Simulation summary

Cu3Au-type TiZn₃ | r2SCAN | ΔE_f: -0.22 eV/atom
K₃InSb₂ [Ibam] | r²SCAN+rVV10 | volume: 38.7 Å3/atom
AgCuHgZnBr₆ [C2] | r²SCANh | theoretical minimum direct energy gap: 1.81 eV | volumetric mass density: 5.05 g/cm³ | energy above the convex hull of competing phases: 15 meV per atom
CaHf5TiTaCo7Sb8 [R3m] | r2SCAN | shear modulus: 74 GPa | Young's modulus E: 184 GPa
Sc₂CuN [P4/nmm] | r2SCAN | volumetric mass density: 4.89 g/cm³ | energy above the convex hull of competing phases: 60 meV per atom | cohesive energy per atom: 5.35 eV/atom | D(E_F): 0.37 per eV per atom
ZnCoCr₄O₈ [F-43m], temperature: 300, mass of: Cr, mass: 27.0 | Boltzmann equation in r²SCAN+U, with Cr's mass set to 27 | average frequency-normalised phonon broadening at 300 K from Boltzmann transport in r2SCAN+U with a modified mass for one element: 0.60 % | relative coherence contribution to the lattice thermal conductivity at 300 K (BTE, r2SCAN+U, mass of one element modified): 2.00 % | 4ph share of the total scattering rate of heat-carrying phonons at 300 K (r2SCAN+U phonon BTE, mass substitution on one element): 4.0 % | phonon mean free path at 50% cumulative lattice thermal conductivity at 300 K (BTE, r2SCAN+U, one element's mass changed): 190.4 nm
aluminium vanadate [P-1] | r2SCAN | ΔE_f: -2.80 eV/atom
zinc cyanamide [R-3m] | HSE06 | theoretical minimum direct energy gap: 4.81 eV